DFT results

formula, space group, system, functional, result
cubic Cs2 I6 Ta1, "Fm-3m, No. 225", -, r2SCAN meta-GGA, lattice constant a 11.65 Å; density 5.070 g/cm³; mean distance to the nearest neighbour 3.091 Å; shortest distance between two atoms 2.796 Å
As2 Mn1 Sc6, -, "slab model of the (10-10) surface, about 12 Å thick (on the ordered crystal's own axes), with Hf for the outermost Sc", r2SCAN meta-GGA, work function 3.59 eV
hexagonal Co1 Se2 Ti3 Zr3, "P-62m, No. 189", -, MACE-MPA-0 (machine-learned potential), bulk modulus 145 GPa
cubic Ba1 Ni1 O6 Sr1 U1, "F-43m, No. 216", -, TM, volume 14.0 Å³/atom